Within DFT (r2SCAN), rhombohedral Sc$_2$In$_2$AlN$_5$ (R3m, rhombohedral) (at 8 GPa) is found to have a static dielectric constant κ of 31.

monoclinic MgZnSn$_2$Se$_3$Te (Cm, monoclinic) was studied in DFT (PBEsol) (remark: doubtful), where its static dielectric constant κ equals 44.

Within DFT (PBEsol), hexagonal CsSrCO$_3$F (P$\bar{6}$m2, hexagonal) (ε$_{biax}$ = +1.5% in the (11$\bar{2}$0) plane) is found to have a static dielectric constant κ of 8.

Within DFT (PBEsol), Na2BeGeSe3S (P1) is found to have a static dielectric constant κ of 11.

Within r2SCAN+D3(BJ), γ-Si$_3$N$_4$ (Fd$\bar{3}$m, cubic) (applied [001]–[110] shear of +3.6%) is found to have a static dielectric constant κ of 12. In the lab, unstrained Si3N4 (phase not stated) shows a static permittivity of 7 (microwave).

Ba4SSe3 (Cmmm) (+2.4% biaxial strain in the (100) plane, other dimensions held) was studied in DFT (r2SCAN), where its static dielectric constant κ equals 14.

Within r2SCAN+D3(BJ), orthorhombic YGa$_2$AlN$_4$ (Pmm2, orthorhombic) (cell parameters taken from ScGa$_2$AlN$_4$) is found to have a static dielectric constant κ of 10.

Within N12, Rb2LiAlF6 (Fm-3m) is found to have a static dielectric constant κ of 13.

tetragonal BaO$_2$ was studied in DFT (r2SCAN), where its static dielectric constant κ equals 14. Experimentally, BaO2 (I4/mmm) has a static permittivity of 10.7 (C11, at 2 MHz).

Within DFT (PBEsol), rhombohedral ZnAl$_4$As$_4$S (R3m, rhombohedral) is found to have a static dielectric constant κ of 11.

monoclinic SiO$_2$ (P2$_1$/c, monoclinic) was studied in DFT (r2SCAN), where its static dielectric constant κ equals 4. As measured, SiO2 (amorphous, vitreous silica) has a static permittivity of 4.

Within DFT (PBEsol), tetragonal AgCuAl$_2$S$_4$ (I$\bar{4}$2m, tetragonal) (remark: doubtful) is found to have a static dielectric constant κ of 9.

RbAuS2 (P4/mbm) was studied in DFT (r2SCAN), where its static dielectric constant κ equals 8.

Within DFT (r2SCAN), SrO3 (Aea2) (+4.5% shear strain between [100] and [010]) is found to have a static dielectric constant κ of 9.

Within DFT (PBEsol), rhombohedral NaRhSe$_2$ (R$\bar{3}$m, rhombohedral) (cell parameters taken from NaRhS$_2$) (remark: doubtful) is found to have a static dielectric constant κ of 17.

Within r2SCAN+D4, tetragonal ordered Mg$_{0.2}$Cd$_{0.8}$O (I$\bar{4}$, tetragonal) (remark: doubtful) is found to have a static dielectric constant κ of 10.

Within DFT (PBEsol), rhombohedral BiAlO$_3$ (applied [1$\bar{1}$00]–[11$\bar{2}$0] shear of +6.75%) is found to have a static dielectric constant κ of 54. When unstrained BiAlO3 (rhombohedral, R3c) is measured, the static permittivity is 94.2 (ceramic, 298 K).

orthorhombic Bi$_2$GeO$_5$ (Cmc2$_1$, orthorhombic) (ε$_{biax}$ = +1% in the (001) plane) was studied in DFT (PBEsol), where its static dielectric constant κ equals 34.

Within DFT (r2SCAN), monoclinic Cs$_3$RbCu$_2$AsP (Pm, monoclinic) (remark: doubtful) is found to have a static dielectric constant κ of 12.

monoclinic BiScS$_3$ (P2$_1$/m, monoclinic) was studied in DFT (PBEsol), where its static dielectric constant κ equals 27.

Within DFT (PBEsol), rhombohedral LaZnAsO (R$\bar{3}$m, rhombohedral) (remark: doubtful) is found to have a static dielectric constant κ of 21.

LuBrI2 (P21/m) was studied in r2SCAN+D3(BJ), where its static dielectric constant κ equals 7.

Within DFT (PBEsol), rhombohedral SrCaBi$_2$O$_6$ (R3, rhombohedral) (ε$_{biax}$ = -2.25% in the (10$\bar{1}$0) plane) is found to have a static dielectric constant κ of 21.

Within DFT (PBEsol), orthorhombic CaIn$_2$O$_4$ (Cmcm, orthorhombic) is found to have a static dielectric constant κ of 22.

Within DFT (r2SCAN), ScAlN2 (R3m) is found to have a static dielectric constant κ of 11.

Ba4SeTe3 (Pmmm) (-2.4% biaxial strain in the (001) plane, other dimensions held) was studied in DFT (PBEsol), where its static dielectric constant κ equals 13.

MgSiO$_3$ post-perovskite (Cmcm, orthorhombic) (-1% strain applied along the [010] axis) was studied in DFT (PBEsol), where its static dielectric constant κ equals 14. In experiments on unstrained MgSiO3 (phase not stated), the static permittivity is 6 (ceramic, at 1 MHz).

Within DFT (PBEsol), tetragonal YGaN$_2$ (I$\bar{4}$2d, tetragonal) is found to have a static dielectric constant κ of 21.

rhombohedral La$_2$SrSnO$_6$ (R$\bar{3}$, rhombohedral) was studied in DFT (PBEsol), where its static dielectric constant κ equals 19.

Within DFT (PBEsol), tetragonal MgZn$_4$STe$_4$ (I$\bar{4}$, tetragonal) is found to have a static dielectric constant κ of 11.

rhombohedral CaZn$_3$O$_4$ (R$\bar{3}$m, rhombohedral) was studied in DFT (PBEsol), where its static dielectric constant κ equals 25.

Within DFT (PBEsol), tetragonal Cs$_2$SeI$_4$ (I4/mmm, tetragonal) ((001)-plane biaxial strain: +3%, cell clamped out of plane) is found to have a static dielectric constant κ of 7.